r2SCAN+rVV10 gives one Pt atom on free-standing monolayer 1H-WSe2 with two Se vacancies, one in each face and as close as they can be (where it lands) (remark: this method missed its lab check) a distance from the sheet's mid-plane of 2.00 Å.

RPBE + harmonic transition-state theory on rescaled rev-vdW-DF2 geometries and vibrations gives near-surface diffusion of atomic H into the Rh(100) slab (1.7 H atoms per nm², from the lowest-energy adsorption site to the lowest-energy subsurface site at depth ≤ 2.15 Å, without tunneling) a log10 of the rate constant in s⁻¹ (200 °C) of 1.1, a log10 of the rate constant in s⁻¹ (300 °C) of 3.2 and a log10 of the rate constant in s⁻¹ (400 °C) of 4.6.

harmonic transition-state theory on r2SCAN+rVV10//rev-vdW-DF2 gives the elementary step CH3NC(CH3)(O)NCH3* → Me-amd* + O* on Ni(111) (Me-amd = N,N'-dimethylacetamidinate) (Me-amd: N,N'-dimethylacetamidinate) (remark: the same calculation in rev-vdW-DF2 missed its lab check on barriers) a log10 of the forward rate constant in s⁻¹ (200 °C) of 12.2, a log10 of the forward rate constant in s⁻¹ (300 °C) of 12.5, a log10 of the forward rate constant in s⁻¹ (400 °C) of 12.6 and a log10 of the backward rate constant in s⁻¹ (300 °C, per site at unit coverages) of -0.7.

RPBE on rescaled r2SCAN geometries gives a self-supporting film (orientation (111), thickness 0.74 nm) of NiAl (nickel monoaluminide) (No. 221) (9-atomic-layer slab, Al termination on both surfaces, ordered O overlayer adsorbed on the upper one at a coverage of 7.1 atoms/nm²) (remark: not checked against measurements) an adsorption energy per O atom (against ½ O2, negative if bound, without zero-point energy) of -2.56 eV.

harmonic transition-state theory on RPBE//rev-vdW-DF2 predicts that the reaction CH3CC* → CH2CC* + H* on Ru(10-11) has a log10 of the forward rate constant in s⁻¹ (200 °C) of 4.6, a log10 of the forward rate constant in s⁻¹ (300 °C) of 6.0, a log10 of the forward rate constant in s⁻¹ (400 °C) of 6.9 and a log10 of the backward rate constant in s⁻¹ (300 °C, per site at unit coverages) of 7.3.

LAK ΔSCF on r2SCAN geometries predicts that a Ga atom (neighbours O at 1.83, 1.84, 1.93, 1.96 and 2.20 Å; nearest metal Ga at 3.01 Å; 2.26 Å from the defect) at interstitial H (charge +1; as a hydroxyl; nearest metals Ga at 2.3 Å, Zn at 2.4 Å, Ga at 2.5 Å, Zn at 2.7 Å and Ga at 2.9 Å) in amorphous phase of In-Ga-Zn-O with 1:2:1 cation stoichiometry (remark: not checked against measurements; a learned potential made the glass; without the cell's charged background, about 0.2 eV higher per unit of positive charge) has a core-level Ga 2p binding-energy shift (relative to its element's mean in the defect-free film) of 0.23 eV.

r2SCAN gives an In atom (bonded to 6 O; 3.07 Å from the defect) at interstitial H (charge +1; as a hydroxyl; nearest metals In at 2.6 Å, Zn at 2.7 Å, In at 2.8 Å, Ga at 3.0 Å and In at 3.1 Å) in InGaZnO4 in a low-density amorphous state at 5.53 g/cm³ (remark: such values missed their lab check, which had only other elements; a learned potential made the glass) a quadrupole coupling C_Q of ¹¹⁵In of -151 MHz and a field-gradient asymmetry η of 0.17.

HSE06 on r2SCAN geometries gives InGaZnO4 (R3m) with Si on 25% of the Ga sites (3.1×10²¹ cm⁻³) (crystal with Ga and Zn in separate layers, periodic array of neutral dopants, at the undoped r2SCAN lattice, no spin-orbit coupling) (remark: not checked against measurements) a dopant scattering potential for electrons (rms matrix element times cell volume, between states 1.12 Å⁻¹ apart and 2.69 eV from the band edge) of 45 eV Å³.

PBEsol on r2SCAN+rVV10 geometries predicts that perovskite SrTiO3 with 4 Ba for Sr in 8 formula units (one quasi-random cell, (001) film clamped to the lattice of SrRuO3, space group P42mc, pseudocubic axes a ≤ b) (remark: not checked against measurements; for one orientation of the dopants) has a mean Born effective charge of Sr along a of 2.57 e, a mean Born effective charge of Sr along b of 2.57 e, a mean Born effective charge of Sr along c of 2.62 e, a mean Born effective charge of Ba along a of 2.74 e, a mean Born effective charge of Ba along b of 2.74 e and a mean Born effective charge of Ba along c of 2.85 e.

RPBE at r2SCAN's lattice predicts that Mn on Ga's site next to interstitial H in wurtzite GaN (P63mc) (charge 0, C3v symmetry) has a bond length H-N (at the defect) of 1.024 Å.

B2GP-PLYP-D3(BJ)//ωB97X-D3(BJ) predicts that GaH2(NiPr2) → GaH(NiPr2) + H (gas phase) (remark: not checked against measurements) has a bond dissociation energy at 0 K of 3.39 eV.

rev-vdW-DF2 with HSE06 band edges predicts that a B atom occupying a P lattice site (B_P) in InP (indium phosphide) (chemical potentials referenced to the elemental phases) (remark: not checked against measurements) has a formation energy with Fermi level in mid gap of 2.91 eV and a most stable charge with Fermi level in mid gap of -2 e.

harmonic transition-state theory on RPBE//rev-vdW-DF2 predicts that the decomposition of surface-bound AlHF2 to surface-bound AlHF and fluorine adatom on Mo(110) (remark: a bond is so stretched that an adsorbate may be little more than its pieces) has a log10 of the forward rate constant in s⁻¹ (200 °C) of 6.3, a log10 of the forward rate constant in s⁻¹ (300 °C) of 7.5 and a log10 of the forward rate constant in s⁻¹ (400 °C) of 8.3.

rev-vdW-DF2 predicts that B–N bond scission of BN* to B* + N* over the Al/Rh termination of RhAl(110) (remark: this method missed its lab check) has an activation barrier from the adsorbed reactant of 1.79 eV.

HSE06 at r2SCAN's lattice predicts that the Ga–C complex (Ga_Si–C_Si) in Si (silicon) (charge state -1, C_3v symmetry) has a mean distance from C to 3 Si neighbours (for the defect's C, 64-site cell, one k-point) of 1.975 Å.

r2SCAN gives the Ge knock-on in SiGe (No. 216) (struck atom bonded to 4 Si, 20.6 eV transferred, single event, 144 atoms per cell, 0 K, initial momentum along [1 0.08 0.09], 55° off the direction to a bonded atom, Si lying 4.4 Å downrange at a lateral offset of 1.4 Å) (remark: not checked against measurements) a potential energy over the perfect crystal's (at the trajectory's highest frame) of 17.07 eV.